Calculated properties

[HSE06] dangling bond of N3≡Ga• type near the SiO2 interface with both polar faces of GaN, 0.7 Å into the GaN from interface 1, the Ga face, (0001), of GaN against SiO2, total charge +1, reaction: Ga-H + H on an anion → bare Ga + H2 (remark: one path at one site in one model; an end point may not be fully relaxed; the end is hardly a minimum; not checked against measurements): final-state energy minus the summed energies of the lone neutral dangling bond, gas-phase H2 and a hole at the GaN valence band edge = -3.00 eV